Calculated properties

tetragonal Mg₂CdHgSe₄ (No. 121), Au incorporated on the Hg sublattice, substituted fraction x = 1/4
functional: r2SCAN0
remark: doubtful
net spin moment of the cell: 1 μB

cubic Mg₂HfO₄ (No. 227), N incorporated on the O sublattice, 12.5% N doping
functional: DFT-PBEsol
net spin moment of the cell: 1 μB
largest spin moment on one atom: 0.505 μB

rhombohedral Ba₂BiNbO₆ (No. 146), neutral Ba vacancy (site 2 of 2), 30-atom host supercell
functional: DFT-r2SCAN
remark: doubtful
net spin moment of the cell: 0.418 μB
largest spin moment on one atom: 0.069 μB

monoclinic Ga₂Al₄N₃P₃ (No. 8), neutral Al vacancy (site 4 of 4), 48-atom host supercell
functional: DFT (LDA)
remark: doubtful
net spin moment of the cell: 0.000 μB
largest spin moment on one atom: 0.000 μB

SnZnSSe, Br incorporated on the Se sublattice in a sheet, 25% Br doping
functional: TM
remark: doubtful
net spin moment of the cell: 0.125 μB
largest spin moment on one atom: 0.016 μB

monoclinic Ag₂CdSiSSe₃ (No. 8), Sb incorporated on the Cd sublattice, substituted fraction x = 1/4
functional: DFT (LDA)
remark: doubtful
net spin moment of the cell: 0.216 μB
largest spin moment on one atom: 0.132 μB

orthorhombic MoVSe₄ (No. 51), neutral Se vacancy (next to 1 Mo and 2 V), 24-atom host supercell
functional: rVV10
remark: doubtful
net spin moment of the cell: 1.124 μB

monoclinic AgInGa₄Te₈ (No. 5), Cd incorporated on the Ga sublattice (site 2 of 3), 12.5% Cd doping
functional: DFT-PBEsol
remark: doubtful
net spin moment of the cell: 0.493 μB
largest spin moment on one atom: 0.046 μB

delafossite ScCuO₂ (No. 166), Mo incorporated on the Sc sublattice, substituted fraction x = 1/7
functional: DD-PBE0
remark: doubtful
net spin moment of the cell: 3 μB
largest spin moment on one atom: 2.456 μB

Mo3VSeTe7 (P3m1), neutral Mo vacancy (site 2 of 3), 36-atom cell
functional: r2SCAN+rVV10
remark: doubtful: the moment doesn't fit the electron count, so bands are partly filled on this k-mesh
net spin moment of the cell: 6.886 μB
largest spin moment on one atom: 1.206 μB

tetragonal Rb₂NaMnF₆ (No. 139), Ni incorporated on the Mn sublattice, substituted fraction x = 1/4
functional: DFT-r2SCAN
remark: doubtful: the moment doesn't fit the electron count, so bands are partly filled on this k-mesh
net spin moment of the cell: 13.11 μB
largest spin moment on one atom: 3.245 μB

triclinic ordered ReS₀.₅Se₁.₅ (No. 2), P incorporated on the Se sublattice (site 2 of 3), substituted fraction x = 1/18
functional: PBEsol+SOC
net spin moment of the cell: 0.981 μB
largest spin moment on one atom: 0.234 μB
largest orbital moment on one atom, in size: 0.004 μB